Simulation summary

Calculations on a Zn atom (bonded to 4 O; 3.79 Å from the defect) at an O vacancy (charge 0; the missing O was bonded to 2 In and 1 Ga; nearest metals Ga at 1.2 Å, In at 1.8 Å, In at 2.6 Å, Ga at 3.3 Å and Zn at 3.6 Å) in amorphous InGaZnO4 of low density (5.53 g/cm³) with DFT (r2SCAN) (remark: not checked against measurements; a learned potential made the glass; with the core hole its sign may differ) yield a Zn 1s binding energy shift in the initial-state approximation, relative to the Zn mean in the pristine film of 0.12 eV and an initial-state contribution to the Zn 1s binding energy shift, referenced to the same atom with no defect present of -0.05 eV.

With DFT (r2SCAN), we obtain for a Zn atom (bonded to 4 O; 2.59 Å from the defect) (the higher in shift of 2 such) at interstitial H (charge -1; as a hydroxyl; nearest metals Zn at 2.3 Å, Zn at 2.3 Å, In at 2.5 Å, Zn at 2.6 Å and Zn at 2.6 Å) in amorphous InZnO_x (In/Zn = 1/5) (remark: not checked against measurements; a learned potential made the glass; it may ionize in a larger cell; metals trap two of the electrons, and in HSE06 such forms are almost never as stable as charge +1; includes a lasting rearrangement of the glass; without the cell's charged background, about 0.2 eV higher per unit of positive charge; with the core hole its sign may differ) a Zn 1s binding energy shift in the initial-state approximation, relative to the Zn mean in the pristine film of -0.12 eV and an initial-state contribution to the Zn 1s binding energy shift, referenced to the same atom with no defect present of 0.07 eV.

Calculations on a Zn atom (bonded to 4 O; 2.47 Å from the defect) at interstitial H (charge +1; as a hydroxyl; nearest metals Zn at 2.3 Å, Zn at 2.4 Å, Zn at 2.5 Å, Zn at 2.6 Å and In at 2.7 Å) in amorphous indium gallium zinc oxide with an atomic ratio of In:Ga:Zn = 1:1:4 with DFT (r2SCAN) (remark: not checked against measurements; a learned potential made the glass; without the cell's charged background, about 0.2 eV higher per unit of positive charge; with the core hole its sign may differ) yield a Zn 1s binding energy shift in the initial-state approximation, relative to the Zn mean in the pristine film of -0.36 eV and an initial-state contribution to the Zn 1s binding energy shift, referenced to the same atom with no defect present of 0.06 eV.

With DFT (r2SCAN), we obtain for a Zn atom (bonded to 4 O; to 5 O without the defect; 2.88 Å from the defect) at interstitial H (charge -1; as H on metal; nearest metals Zn at 1.6 Å, Zn at 1.7 Å, Ga at 2.3 Å, Zn at 2.9 Å and Zn at 3.0 Å) in amorphous indium gallium zinc oxide with an atomic ratio of In:Ga:Zn = 1:3:6 (remark: not checked against measurements; a learned potential made the glass; usually not the lowest form at this charge; without the cell's charged background, about 0.2 eV higher per unit of positive charge; with the core hole its sign may differ) a Zn 1s binding energy shift in the initial-state approximation, relative to the Zn mean in the pristine film of -0.22 eV and an initial-state contribution to the Zn 1s binding energy shift, referenced to the same atom with no defect present of 0.32 eV.

Calculations on a Zn atom (bonded to 5 O; 2.70 Å from the defect) at interstitial H (charge +1; as a hydroxyl; nearest metals Zn at 2.5 Å, Zn at 2.5 Å, Zn at 2.6 Å, Zn at 2.6 Å and Zn at 2.6 Å) in amorphous In-Zn oxide (In:Zn = 1:3) with DFT (r2SCAN) (remark: not checked against measurements; a learned potential made the glass; includes a lasting rearrangement of the glass; without the cell's charged background, about 0.2 eV higher per unit of positive charge; with the core hole its sign may differ) yield a Zn 1s binding energy shift in the initial-state approximation, relative to the Zn mean in the pristine film of 0.05 eV and an initial-state contribution to the Zn 1s binding energy shift, referenced to the same atom with no defect present of 0.27 eV.

With DFT (r2SCAN), we obtain for a Zn atom (bonded to 5 O; 2.52 Å from the defect) at interstitial H (charge -1; as a hydroxyl; nearest metals Zn at 2.5 Å, Zn at 2.5 Å, Zn at 2.6 Å, In at 2.7 Å and In at 2.7 Å) in amorphous indium gallium zinc oxide with an atomic ratio of In:Ga:Zn = 2:1:3 (remark: not checked against measurements; a learned potential made the glass; metals trap two of the electrons, and in HSE06 such forms are almost never as stable as charge +1; includes a lasting rearrangement of the glass; without the cell's charged background, about 0.2 eV higher per unit of positive charge; with the core hole its sign may differ) a Zn 1s binding energy shift in the initial-state approximation, relative to the Zn mean in the pristine film of -0.52 eV and an initial-state contribution to the Zn 1s binding energy shift, referenced to the same atom with no defect present of -0.20 eV.

Calculations on a Zn atom (bonded to 4 O; to 5 O without the defect; 3.49 Å from the defect) at interstitial H (charge +1; as a hydroxyl; nearest metals Zn at 2.2 Å, Zn at 2.5 Å, Zn at 2.5 Å, In at 2.7 Å and Zn at 3.1 Å) in amorphous indium gallium zinc oxide with an atomic ratio of In:Ga:Zn = 1:1:2 with DFT (r2SCAN) (remark: not checked against measurements; a learned potential made the glass; without the cell's charged background, about 0.2 eV higher per unit of positive charge; with the core hole its sign may differ) yield a Zn 1s binding energy shift in the initial-state approximation, relative to the Zn mean in the pristine film of 0.22 eV and an initial-state contribution to the Zn 1s binding energy shift, referenced to the same atom with no defect present of 0.05 eV.

With DFT (r2SCAN), we obtain for a Zn atom (bonded to 4 O; 3.72 Å from the defect) at an O vacancy (charge +2; the missing O was bonded to 3 In; nearest metals In at 2.2 Å, In at 2.9 Å, In at 3.0 Å, Zn at 3.1 Å and Ga at 3.6 Å) in amorphous In-Ga-Zn oxide (In:Ga:Zn = 2:1:2) (remark: not checked against measurements; a learned potential made the glass; without the cell's charged background, about 0.2 eV higher per unit of positive charge; with the core hole its sign may differ) a Zn 1s binding energy shift in the initial-state approximation, relative to the Zn mean in the pristine film of -0.16 eV and an initial-state contribution to the Zn 1s binding energy shift, referenced to the same atom with no defect present of 0.25 eV.

With DFT (r2SCAN), we obtain for a Zn atom (bonded to 4 O; 3.99 Å from the defect) at an O vacancy (charge +2; the missing O was bonded to 4 In; nearest metals In at 2.1 Å, In at 2.2 Å, In at 2.4 Å, In at 2.8 Å and In at 3.6 Å) in amorphous InZnO_x (In/Zn = 5/1) (remark: not checked against measurements; a learned potential made the glass; without the cell's charged background, about 0.2 eV higher per unit of positive charge; with the core hole its sign may differ) a Zn 1s binding energy shift in the initial-state approximation, relative to the Zn mean in the pristine film of 0.01 eV and an initial-state contribution to the Zn 1s binding energy shift, referenced to the same atom with no defect present of 0.00 eV.